Computed values

With r2SCAN+rVV10, averaged at 300 K, we obtain for CrTe₂I (#63) an average hole effective mass of 0.41 m0.
With GGA-PBEsol, we obtain for Pd2GaAl (Fm-3m) a mass per unit volume of 9.07 g cm⁻³ and a Fermi-level density of states of 0.34 per eV per atom.
With HSE, we obtain for Li₂Mg(CN₂)₂ (#164) a net magnetic moment μ of 0.0 μB per atom.
With r²SCAN, we obtain for KTlBi₂S₄ (#10) a net magnetic moment μ of 0.0 μB per atom.
Calculations on BeCdSiP₄ (#82) with r2SCAN+rVV10 yield a ΔE_f of -0.1 eV atom⁻¹.
With r²SCAN, we obtain for PbYCuSe2S (Cmcm) a mass per unit volume of 6.58 g cm⁻³, an energy above the lowest-energy combination of other phases of 12 meV per atom and a cohesion energy of 4.37 eV atom⁻¹.
Calculations on Li₆SrSn (#166) with the learned potential PET-MAD, at its own relaxed structure and not DFT's yield a volume after relaxation with a machine learning potential of 23.96 Å3/atom, a MLIP formation energy (MLIP-relaxed structures) of -0.205 eV atom⁻¹ and a MLIP energy above competing phases (MLIP-relaxed structures) of 74 meV per atom.
Calculations on W3O6(BO3)2 (P1) with GGA-PBEsol yield a ΔE_f of -2.2 eV atom⁻¹.